DFT results

* beta-TiAl2O5: DD-RSH-CAM calculated widest band gap in the vicinity of the Fermi level 6.517 eV, calculated energy separation between the highest filled and lowest empty states 6.517 eV
* La3YSb4 (Cmmm), neutral O interstitial, 32-atom cell, from the pure elements: HSE06 (remark: doubtful: it includes the strain energy of another functional's geometry) defect formation energy -2.30 eV
* V7Ge (I4/mmm), neutral Ge vacancy, 32-atom cell: r²SCAN mean density of states in a window of roughly ±0.4 eV centred on E_F 1.227 states/eV per atom
* CaBaCs4Cl4IBr3 (Amm2, #38): HSE06 V/N 43.3 A^3/atom
* NaRbO (P4/nmm, #129), (100) face, 8.1 Å thick: BLYP+D3(BJ) electron affinity 0.35 eV
* GaCuRhTa (F-43m, #216), neutral Ta vacancy, 32-atom cell, μ_i = μ_i(pure element): r²SCAN defect formation energy -0.02 eV
* AlZnCoRh (F-43m, #216), neutral Al vacancy, 32-atom cell, μ_i = μ_i(pure element): PBEsol defect formation energy 4.34 eV
* Ta2VFe3 (P63/mmc): PET-OMat-S (machine-learned potential) V/N 13.3 A^3/atom
* ordered NpAs0.25P0.75 (Im-3m, #229): LDA+SOC mean density of states in a window of roughly ±0.4 eV centred on E_F 2.394 states/eV per atom, largest local spin magnetic moment μ_spin 3.100 μ_B, largest absolute orbital contribution to an atom's magnetic moment 2.407 μ_B
* MoNb2 (I4/mmm, #139), (001) face, 14.6 Å thick: r2SCAN+rVV10 (remark: doubtful: it includes the strain energy of another functional's geometry) specific surface energy 2.94 J/m^2
* CoW (R-3m, #166), (11-20) face, 8.0 Å thick: MS0 total magnetic moment per atom 0.73 Bohr magnetons per atom
* VZrSe4 (P2/m, #10), substitutional As impurity at the Se site (next to 1 V and 2 Zr), dopant: As, 12.5%: r2SCAN+D3(BJ) cell parameter a 6.009 angstrom, b 3.610 angstrom, c lattice constant 6.223 angstrom, average bond length at the dopant site (3 nearest neighbors) 2.616 angstrom, change in average atomic volume -1.078 %
* InNa5S4 (P21/m, #11): HSE06 calculated widest band gap in the vicinity of the Fermi level 3.091 eV, calculated energy separation between the highest filled and lowest empty states 3.091 eV
* CdHg2Se3 (Cmc21): PET-OMAD-S+D3(BJ) (machine-learned potential) modulus of rigidity (Hill average) 11.28 GPa, E_Hill 31.70 GPa, maximum zone-centre phonon frequency ω_max of the modelled cell 198.6 cm^-1, mixing energy relative to CdSe and HgSe in the P63mc structure 3.961 meV per atom, VRH Poisson's ratio 0.405, isotropic aggregate V_P 3.067 km s⁻¹
* Bi2Sb4S3Te6 (Cm), sheet, 2 layers: r2SCAN+D3(BJ) electron band mass 0.17 mₑ
* CaBe2Ge2-type Co2ThP2, substitutional Bi impurity at the P site (4-fold site), 1 out of 12: vdW-DF2 ΔE_sub 3.58 eV
* HfLi2Cl6, substitutional Br impurity at the Cl site in a sheet, 1 out of 24: LDA E_vac − E_VBM 8.07 eV
* ReBaF6 (R-3m, #166): PBEsol bulk modulus B 55 GPa
* ordered W0.5Mo0.5S2, two-dimensional (2D) nanosheet: r²SCAN E_vac − E_VBM 6.01 eV
* LiCl (P42/mnm, #136), (001) face, 11.8 Å thick: HSE06 calculated smallest direct gap 7.059 eV; vs experiment: bulk LiCl (Fm-3m): band gap = 9.33 eV
* Sn2MnHf6 (P-62m, #189), neutral Hf vacancy (13-fold site), 27-atom cell, μ_i = μ_i(pure element): r²SCAN defect formation energy 2.28 eV
* Cu2IrMg3 (P-3m1, #164), (10-10) face, 11.4 Å thick: LDA (remark: doubtful: it includes the strain energy of another functional's geometry) specific surface energy 1.63 J/m^2
* TaFeRhZn (F-43m), (110) surface, 10.6 Å film: PBEsol mean density of states in a window of roughly ±0.2 eV centred on E_F 0.622 states/eV per atom, spin polarisation near the Fermi level -33.44 %, largest local spin magnetic moment μ_spin 1.738 μ_B
* MoHfSi4 (P4/mmm, #123), (110) face, 4.5 Å thick: PBEsol calculated band-gap energy 0.00 eV